Computed values

Within r²SCAN and r²SCAN+rVV10, ScSb3Te6 (R-3m) is found to have an ε$_∞$ of 21.3, a vibrational part of the static dielectric constant of 33.7, a real part of the refractive index of 4.61, a Δn of 1.329, a below-gap reflectance of 0.414 and an electronic polarizability of 67.3 Å³ per formula unit.
SnSiSe$_4$ (P$\bar{4}$2c) was studied in r²SCAN and r²SCAN+rVV10, where its ε$_∞$ equals 6.91, its vibrational part of the static dielectric constant equals 3.03, its real part of the refractive index equals 2.63, its Δn equals 0.036, its below-gap reflectance equals 0.202 and its electronic polarizability equals 26.4 Å³ per formula unit.
ZnBeTe$_2$ (R3m) was studied in HSE06 hybrid DFT, where its ε$_∞$ equals 7.07, its real part of the refractive index equals 2.66, its Δn equals 0.021, its below-gap reflectance equals 0.206 and its electronic polarizability equals 16.1 Å³ per formula unit.
C$_{12}$H$_{18}$BaN$_8$O$_{10}$ (C2) was studied in r²SCAN and r²SCAN+rVV10, where its ε$_∞$ equals 2.63, its vibrational part of the static dielectric constant equals 2.13, its real part of the refractive index equals 1.62, its Δn equals 0.126, its below-gap reflectance equals 0.056 and its electronic polarizability equals 38.2 Å³ per formula unit.